Simulation summary

Task: estimate the PBE result for Al substituting for Ga in Ru3Ga (P63/mmc) (1 in 6).
Answer: near-Fermi-level density of states (DOS, window half-width ≈ 0.4 eV) 1.311 states/eV per atom, spin polarization near E$_F$ 2.96 %, M$_{tot}$ per cell 4.092 μ_B and maximum atom-resolved spin moment 0.241 μ_B

Task: estimate the PBE result for the (1 1 0) ordered Mg$_{0.5}$Zn$_{0.5}$O surface (P4/mmm, tetragonal) (4.3 Å thick layer).
Answer: surface energy per unit area 0.7 J/m2

Q: What does PBE give for the Na$_{\mathrm{K}}$ defect in KNi$_2$Se$_2$ (I4/mmm, tetragonal) (1 of 5 replaced)?
A: The near-Fermi-level density of states (DOS, window half-width ≈ 0.4 eV) is 1.050 states/eV per atom.

Task: estimate the PBEsol+D3 result for ordered In$_{0.5}$Ga$_{0.5}$As$_{0.5}$P$_{0.5}$ (I2$_1$2$_1$2$_1$, orthorhombic).
Answer: largest normal-mode wavenumber at the simulation cell's Brillouin-zone center 355.6 cm⁻¹ and energy relative to the composition-weighted average of InGaAs$_2$ and InGaP$_2$ in their P$\bar{4}$m2 forms 2.156 meV per atom

Q: What does HSE06@PBE give for the Se$_{\mathrm{Cd}}^{0}$ defect (site 3 of 4) in Cd$_6$Se$_5$Te (R3, rhombohedral) (supercell size: 24 atoms)?
A: The calculated max. energy gap near E$_F$ is 1.545 eV and the calculated E$_{gap}$ (HOMO-LUMO) is 1.545 eV.

In the lab, Sb2Se2Te (R-3m) shows a = 4.115 Å (tetradymite type).
Task: estimate the PBE+D3(BJ) result for Sb$_2$Se$_2$Te (R$\bar{3}$m, rhombohedral).
Answer: cell length a 4.109 Å, c-axis length 28.57 Å, mass per unit volume 6.308 g/cm3, mean distance to the closest neighbouring atom 2.880 Å and avg. interlayer spacing 9.523 Å

Q: What does PBE give for the Cl$_{\mathrm{Li}}^{0}$ defect in Na$_2$Li$_4$CdCl$_8$ (I4/mmm, tetragonal) (supercell size: 30 atoms)?
A: The average displacement of first-nearest-neighbor atoms away from the defect site is 0.231 Å and the largest displacement magnitude among host-lattice atoms is 0.743 Å.

Task: estimate the SevenNet-0 (machine-learned potential) result for Mg$_2$Cd$_2$CaZnO$_6$ (Cm, monoclinic).
Answer: ΔH$_f$ -1.9 eV atom⁻¹

Task: estimate the PBEsol result for Cs2Pb2Cl3IBr2 (Pmm2).
Answer: harmonic mean of the directional hole effective masses 0.199 m0

Task: estimate the PBEsol+D3 result for NaAg3C2O6 (P-3m1).
Answer: ΔH$_f$ -1.0 eV atom⁻¹

Q: What does optB88-vdW give for Cd3F2Cl4 (I4/mmm)?
A: The average volume per atom is 28 Å^3/atom.

Task: estimate the SevenNet-l3i5 (machine-learned potential) result for Cd3TeSSe (Cm, no. 8).
Answer: bulk modulus 43 GPa

In the lab, SnS2 (P-3m1) shows a band gap of 2.1 eV (n-type).
Task: estimate the PBE result for the Sb$_{\mathrm{Sn}}$ defect in 2H-tin disulfide (1-in-9 doping, with -1.2% equibiaxial strain parallel to (0001)).
Answer: calculated max. energy gap near E$_F$ 0.441 eV and calculated E$_{gap}$ (HOMO-LUMO) 0.000 eV

Task: estimate the r2SCAN result for an ultrathin sheet of H$_2$CdO$_2$.
Answer: electron affinity χ 1.8 eV

Q: What does PBEsol give for an ultrathin sheet of ordered Hf$_{0.5}$Zr$_{0.5}$STe$_{0.75}$Se$_{0.25}$?
A: The vacuum work function is 5.1 eV.

Q: What does PBEsol give for pyrochlore lanthanum hafnate (remark: doubtful)?
A: The electron band mass is 2.07 m0.

Q: What does PBEsol give for ordered Na$_{0.25}$Li$_{0.75}$GaS$_2$ (P$\bar{4}$, tetragonal)?
A: The mass per unit volume is 2.861 g/cm3, the mean distance to the closest neighbouring atom is 2.350 Å, the cell length a is 5.784 Å, the c-axis length is 10.05 Å, the mean separation ⟨d⟩ between sodium and its 4 closest neighbors is 2.628 Å and the mean separation ⟨d⟩ between lithium and its 4 closest neighbors is 2.473 Å.

Experiment gives FeSb3 (Im-3) a = 9.212 Å (skutterudite).
Q: What does PBEsol give for FeSb3 (Im-3)?
A: The cell length a is 9.042 Å.

Q: What does HSEsol give for MgSnSSe (R3m, rhombohedral)?
A: The calculated minimum vertical band gap is 0.978 eV.

Task: estimate the PBEsol result for ordered Ta$_{0.25}$Nb$_{0.75}$C (C2/m, monoclinic).
Answer: near-Fermi-level density of states (DOS, window half-width ≈ 0.4 eV) 0.351 states/eV per atom

Q: What does PBE give for the V$_{\mathrm{O}}^{0}$ defect in ordered Sn$_{0.5}$Si$_{0.5}$O$_2$ (I4$_1$/amd, tetragonal) (36-atom simulation cell, with respect to the elemental phases)?
A: The defect formation energy is 4.5 eV.

Task: estimate the PBE result for the (0 0 1) RbBiO$_2$ surface (C2/c, monoclinic) (12.6 Å thick layer).
Answer: mean distance to the closest neighbouring atom 2.285 Å, film thickness measured between the outermost atomic centers 10.48 Å and shortest nearest-neighbor distance 2.014 Å

Q: What does SevenNet-0 (machine-learned potential) give for ordered Sc$_{0.5}$In$_{0.5}$N (P4/mmm, tetragonal)?
A: The ΔH$_f$ is -0.8 eV atom⁻¹.

Q: What does LDA give for a neutral O vacancy in α-cristobalite SiO2 (P43212) (24-atom cell)?
A: The average displacement of first-nearest-neighbor atoms away from the defect site is -0.280 Å and the largest displacement magnitude among host-lattice atoms is 0.978 Å.

Measurements on Au (Fm-3m) find a mean surface energy of 1.39 J/m² (at melting point).
Q: What does PBEsol give for the (0001) 4H-gold surface (P6$_3$/mmc, hexagonal) (4.8 Å thick layer)?
A: The surface energy per unit area is 1.0 J/m2.

Q: What does LDA give for the As$_{\mathrm{Se}}$ defect (site 5 of 5) in Sn$_3$SSe$_5$ (P3m1, trigonal) (1 of 20 replaced) (remark: doubtful)?
A: The M$_{tot}$ per cell is 0.335 μ_B and the maximum atom-resolved spin moment is 0.139 μ_B.

Q: What does PBEsol give for AlBNAs (Cm)?
A: The near-Fermi-level density of states (DOS, window half-width ≈ 0.2 eV) is 0.209 states/eV per atom and the average electron speed at the Fermi level is 8.983 10⁵ m/s.

Experiment gives Ta2C (hexagonal) a band gap of 0 eV (metallic, no gap).
Q: What does TPSS give for Ta$_2$C (tantalum hemicarbide) (I4/mcm, tetragonal)?
A: The calculated energy band gap is 0.0 eV.

Q: What does r2SCAN+SOC give for the V$_{\mathrm{Nb}}^{0}$ defect in NbP (niobium phosphide) (I4$_1$md, tetragonal) (supercell size: 36 atoms, chemical potential limit: P-rich) (remark: doubtful: it includes the strain energy of another functional's geometry)?
A: The defect formation energy is 2.5 eV.

Q: What does MACE-MPA-0 (machine-learned potential) give for a neutral B vacancy (site 3 of 5) in GaB5As6 (Cm) (36-atom cell, from the pure elements)?
A: The defect formation energy is 0.5 eV.

Task: estimate the PET-OMat-S (machine-learned potential) result for a (1 0 0) slab of CoB (cobalt monoboride) (Pnma, orthorhombic) (10.2 Å thick layer).
Answer: surface energy per unit area 2.9 J/m2

Task: estimate the PBEsol result for B$_6$PN$_5$ (P31m, trigonal).
Answer: mean electronic dielectric constant ε$_∞$ 5.677, zero-frequency electronic refractive index (directional average) 2.383 and n$_e$ − n$_o$ 0.044